Calculated properties

Q: What does rev-vdW-DF2 give for P_Si in C54-TiSi2(131) (Si/Ti termination, site depth 0.5 Å) (crystal axes a, b, c in order of increasing length) (remark: this method missed its lab check on pure metals)?
A: The substitution energy (P taken from gaseous PH3 minus 3/2 H2, Si returned to solid Si) is -0.92 eV and the segregation energy (from the like site 4.6 Å deep, negative if this site is favored) is -0.14 eV.

Q: What does rev-vdW-DF2 give for one P atom filling a single Ta vacancy 3.3 Å beneath the Si-terminated (10-12) facet of TaSi2 (phosphorus relaxes away from the ideal site) (remark: this method missed its lab check on pure metals; metastable, as a structure with a displaced host atom lies lower)?
A: The substitution energy (P taken from gaseous PH3 minus 3/2 H2, Ta returned to solid Ta) is 2.97 eV.

Q: What does BEEF-vdW on rescaled rev-vdW-DF2 geometries give for Al/Co-terminated CoAl(110) with one Co atom 4.1 Å below the surface replaced by In (remark: the same calculation in rev-vdW-DF2 missed its lab check on pure metals)?
A: The substitution energy (In taken from gaseous InH3 minus 3/2 H2, Co returned to ferromagnetic solid Co) is 1.69 eV.

Task: estimate the rev-vdW-DF2 result for Al(111) with one Al atom 4.7 Å below the surface replaced by Ga (remark: this method missed its lab check on pure metals).
Answer: substitution energy (Ga taken from gaseous GaH3 minus 3/2 H2, Al returned to solid Al) -1.39 eV

Q: What does BEEF-vdW on rescaled rev-vdW-DF2 geometries give for the Mg_Al defect in the topmost plane of the Al-terminated (110) surface of Al3Ta (remark: the same calculation in rev-vdW-DF2 missed its lab check on pure metals)?
A: The substitution energy (Mg taken from solid Mg, Al returned to solid Al) is 0.29 eV and the segregation energy (from the like site 5.3 Å deep, negative if this site is favored) is -0.71 eV.

Task: estimate the BEEF-vdW on rescaled rev-vdW-DF2 geometries result for Cu(100) with one Cu atom 1.8 Å below the surface replaced by I (remark: the same calculation in rev-vdW-DF2 missed its lab check on pure metals; metastable, as the impurity lies over 1 eV lower away from the site).
Answer: substitution energy (I taken from gaseous HI minus ½ H2, Cu returned to solid Cu) 2.43 eV and segregation energy (from the like site 5.4 Å deep, negative if this site is favored) 0.15 eV

Task: estimate the rev-vdW-DF2 result for Al substituting for one Si atom 4.2 Å beneath the Ru/Si-terminated (110) surface of CsCl-type RuSi (remark: this method missed its lab check on pure metals).
Answer: substitution energy (Al taken from solid Al, Si returned to solid Si) -0.47 eV

Q: What does RPBE on rescaled rev-vdW-DF2 geometries give for the S_Si defect in the topmost plane of the Si-terminated (011) surface of PtSi (b < a < c setting) (remark: the same calculation in rev-vdW-DF2 missed its lab check on pure metals; metastable, as the impurity lies lower away from the site)?
A: The substitution energy (S taken from gaseous H2S minus H2, Si returned to solid Si) is 0.57 eV and the segregation energy (from the like site 5.1 Å deep, negative if this site is favored) is -1.72 eV.

Q: What does RPBE on rescaled rev-vdW-DF2 geometries give for N substituted for one Mo atom 4.6 Å beneath the Mo/Si-terminated tetragonal MoSi2(110) surface (nitrogen relaxes away from the ideal site) (remark: the same calculation in rev-vdW-DF2 missed its lab check on pure metals)?
A: The substitution energy (N taken from gaseous NH3 minus 3/2 H2, Mo returned to solid Mo) is 5.41 eV.

Task: estimate the r2SCAN+rVV10 on rescaled rev-vdW-DF2 geometries result for Co/Si-terminated CoSi2(110) with one Si atom 3.8 Å below the surface replaced by Ge (remark: the same calculation in rev-vdW-DF2 missed its lab check on pure metals).
Answer: substitution energy (Ge taken from solid Ge, Si returned to solid Si) 0.72 eV

Task: estimate the r2SCAN+rVV10 on rescaled rev-vdW-DF2 geometries result for N in place of one Si atom in the top plane of the Si-terminated NbSi2(10-12) surface (N relaxes off the site) (remark: the same calculation in rev-vdW-DF2 missed its lab check on pure metals).
Answer: substitution energy (N taken from gaseous NH3 minus 3/2 H2, Si returned to solid Si) 1.19 eV and segregation energy (from the like site 4.1 Å deep, negative if this site is favored) -2.05 eV

Q: What does r2SCAN+rVV10 on rescaled rev-vdW-DF2 geometries give for one I atom filling a single Zr vacancy 4.6 Å beneath the Si-terminated (021) facet of ZrSi2 (axes c < a < b, I relaxes off the site) (remark: the same calculation in rev-vdW-DF2 missed its lab check on pure metals; a host atom moved far off its site)?
A: The substitution energy (I taken from gaseous HI minus ½ H2, Zr returned to solid Zr) is 6.02 eV.

Task: estimate the rev-vdW-DF2 result for C in place of one Rh atom in the top plane of the Rh(110) surface (C relaxes off the site) (remark: this method missed its lab check on pure metals).
Answer: substitution energy (C taken from gaseous CH4 minus 2 H2, Rh returned to solid Rh) 1.81 eV and segregation energy (from the like site 5.2 Å deep, negative if this site is favored) -1.55 eV

Task: estimate the RPBE on rescaled rev-vdW-DF2 geometries result for one Ru atom filling a single Mo vacancy 4.1 Å beneath the Si-terminated (110) facet of Mo3Si (remark: the same calculation in rev-vdW-DF2 missed its lab check on pure metals).
Answer: substitution energy (Ru taken from solid Ru, Mo returned to solid Mo) 0.43 eV

Q: What does rev-vdW-DF2 give for Ta(110) with one Ta atom 2.2 Å below the surface replaced by C (carbon relaxes away from the ideal site) (remark: this method missed its lab check on pure metals; metastable, as a structure with a displaced host atom lies over 1 eV lower)?
A: The substitution energy (C taken from gaseous CH4 minus 2 H2, Ta returned to solid Ta) is 2.80 eV and the segregation energy (from the like site 4.6 Å deep, negative if this site is favored) is -0.10 eV.

Task: estimate the r2SCAN+rVV10 on rescaled rev-vdW-DF2 geometries result for one tin atom replacing a host atom in the outermost atomic plane of the stepped (321) face of molybdenum (remark: the same calculation in rev-vdW-DF2 missed its lab check on pure metals).
Answer: substitution energy (Sn taken from solid α-Sn, Mo returned to solid Mo) -2.13 eV and segregation energy (from the like site 4.0 Å deep, negative if this site is favored) -2.75 eV

Task: estimate the RPBE on rescaled rev-vdW-DF2 geometries result for F in place of one Si atom 0.6 Å below the Ni-terminated δ-Ni2Si(100) surface (axes b < a < c, F relaxes off the site) (remark: the same calculation in rev-vdW-DF2 missed its lab check on pure metals; the clean slab may be magnetic).
Answer: substitution energy (F taken from gaseous HF minus ½ H2, Si returned to solid Si) 1.97 eV

Q: What does rev-vdW-DF2 give for W(100) with one top-layer W atom replaced by Ta (remark: this method missed its lab check on pure metals; a whole plane shifted sideways, so it may depend on the slab's size)?
A: The substitution energy (Ta taken from solid Ta, W returned to solid W) is -0.67 eV and the segregation energy (from the like site 4.6 Å deep, negative if this site is favored) is -0.41 eV.

Task: estimate the RPBE on rescaled rev-vdW-DF2 geometries result for the Ta_Si defect in the topmost plane of the Si-terminated (111) surface of NiSi2 (tantalum relaxes away from the ideal site) (remark: the same calculation in rev-vdW-DF2 missed its lab check on pure metals).
Answer: substitution energy (Ta taken from solid Ta, Si returned to solid Si) 0.56 eV and segregation energy (from the like site 4.6 Å deep, negative if this site is favored) -0.18 eV

Q: What does BEEF-vdW on rescaled rev-vdW-DF2 geometries give for Zn_Al in NiAl(110) (Al/Ni-terminated, site depth 4.2 Å) (remark: the same calculation in rev-vdW-DF2 missed its lab check on pure metals)?
A: The substitution energy (Zn taken from solid Zn, Al returned to solid Al) is 0.79 eV.

Task: estimate the BEEF-vdW on rescaled rev-vdW-DF2 geometries result for Al/Rh-terminated RhAl(110) with one Rh atom 4.3 Å below the surface replaced by Mo (remark: the same calculation in rev-vdW-DF2 missed its lab check on pure metals).
Answer: substitution energy (Mo taken from solid Mo, Rh returned to solid Rh) 2.55 eV

Q: What does rev-vdW-DF2 give for one Ga atom replacing one Al atom 5.4 Å under the Al-terminated (110) face of Al3Ti (remark: this method missed its lab check on pure metals)?
A: The substitution energy (Ga taken from gaseous GaH3 minus 3/2 H2, Al returned to solid Al) is -1.48 eV.

Task: estimate the rev-vdW-DF2 result for the MnP-type RhSi(011) slab in which one Rh atom 0.8 Å below the Si-terminated surface is replaced by Sn (shortest axis b, longest axis c, tin relaxes out of the lattice site) (remark: this method missed its lab check on pure metals).
Answer: substitution energy (Sn taken from solid α-Sn, Rh returned to solid Rh) 1.25 eV

Task: estimate the rev-vdW-DF2 result for one Si solute atom at a substitutional site 2.0 Å under the FM Ni(111) surface (remark: this method missed its lab check on pure metals).
Answer: substitution energy (Si taken from solid Si, Ni returned to ferromagnetic solid Ni) -1.61 eV and segregation energy (from the like site 4.0 Å deep, negative if this site is favored) -0.06 eV

Q: What does RPBE on rescaled rev-vdW-DF2 geometries give for Ir(111) with one Ir atom 2.2 Å below the surface replaced by H (H sits at the side of the vacancy, whose formation is included) (remark: the same calculation in rev-vdW-DF2 missed its lab check on pure metals)?
A: The substitution energy (H taken from gaseous ½ H2, Ir returned to solid Ir) is 1.30 eV and the segregation energy (from the like site 4.4 Å deep, negative if this site is favored) is -0.71 eV.

Task: estimate the rev-vdW-DF2 result for Mg in place of one Al atom in the top plane of the Al/Sc-terminated Al3Sc(111) surface (remark: this method missed its lab check on pure metals).
Answer: substitution energy (Mg taken from solid Mg, Al returned to solid Al) 0.39 eV and segregation energy (from the like site 4.9 Å deep, negative if this site is favored) -0.19 eV

Q: What does RPBE on rescaled rev-vdW-DF2 geometries give for Ru(10-10) with one top-layer Ru atom replaced by Ga (remark: the same calculation in rev-vdW-DF2 missed its lab check on pure metals)?
A: The substitution energy (Ga taken from gaseous GaH3 minus 3/2 H2, Ru returned to solid Ru) is -2.73 eV and the segregation energy (from the like site 4.6 Å deep, negative if this site is favored) is -1.57 eV.

Task: estimate the rev-vdW-DF2 result for N_Ni in NiSi(111) (Ni/Si-terminated, site depth 4.0 Å) (shortest axis b, longest axis c, nitrogen relaxes out of the lattice site) (remark: this method missed its lab check on pure metals).
Answer: substitution energy (N taken from gaseous NH3 minus 3/2 H2, Ni returned to ferromagnetic solid Ni) 2.29 eV

Task: estimate the RPBE on r2SCAN geometries result for Pd_W in a-W2N (average over sites) (remark: not checked against measurements; a learned potential made the glass).
Answer: substitution energy (against bulk Pd and bulk W) 0.00 eV

Q: What does rev-vdW-DF2 give for one W atom replacing one Al atom 2.8 Å under the Al-terminated (100) face of RuAl (remark: this method missed its lab check on pure metals)?
A: The substitution energy (W taken from solid W, Al returned to solid Al) is 0.62 eV and the segregation energy (from the like site 5.8 Å deep, negative if this site is favored) is 0.30 eV.

Task: estimate the DFT (r2SCAN) result for Ta_W in a-WSi2 (average over sites) (remark: not checked against measurements; a learned potential made the glass).
Answer: substitution energy (against bulk Ta and bulk W) -0.44 eV

Q: What does r2SCAN+rVV10 on rescaled rev-vdW-DF2 geometries give for Zn_Co in CoSi(100) (Co/Si-terminated, site depth 0.1 Å) (remark: the same calculation in rev-vdW-DF2 missed its lab check on pure metals; the slab may have a lower magnetic state; the clean slab may be magnetic)?
A: The substitution energy (Zn taken from solid Zn, Co returned to ferromagnetic solid Co) is 0.32 eV.